TASK run on V_O with NH added, near the amorphous SiO2/amorphous InGaZnO4 interface, 3.3 Å into the amorphous InGaZnO4 from interface 1 (remark: one site in one model; a metastable level in HSE06; the passivant doesn't stay bonded at the defect; includes a wider rearrangement of the stack; an unsure charge correction; its depth differs with its charge; the same calculation in HSE06 missed its lab check) finished: transition level above valence band of amorphous InGaZnO4 (+4/+3) = 1.09 eV
r2SCAN run on C-on-O substitutional defect near the amorphous HfO2/amorphous InGaZnO4 heterointerface, 3.1 Å into the amorphous InGaZnO4 from interface 1 (remark: one site in one model; one charge is only metastable; includes a wider rearrangement of the stack; the same calculation in HSE06 missed its lab check) finished: transition level above valence band of amorphous InGaZnO4 (0/-1) = 2.77 eV
HSE06 run on interstitial O near the interface of amorphous Al2O3 on amorphous InGaZnO4, 5.0 Å into the amorphous Al2O3 from interface 2, bonded to 1 O at charge +2, bonded to 3 Al at charge -2 (remark: one site in one model; a metastable level; the glass itself may hold the carrier; not converged with the cell's size; its depth differs with its charge; this method missed its lab check) finished: transition level above valence band of amorphous InGaZnO4 (+2/+1) = 0.95 eV, transition level below conduction band of amorphous InGaZnO4 (+2/+1) = 1.67 eV, transition level above valence band of amorphous Al2O3 (+2/+1) = 0.64 eV, transition level below conduction band of amorphous Al2O3 (+2/+1) = 4.79 eV